{"formula": "Mo substituting for Si at the (114)[1-10] symmetric tilt grain boundary in C11b MoSi2", "case": "substituting for Si 0.6 Å from the boundary plane, one antisite atom per 0.81 nm²", "xc": "r²SCAN", "remark": "not checked against measurements", "energy change on moving the solute from a substitutional site in bulk MoSi2 to the segregation site [eV]": -2.00}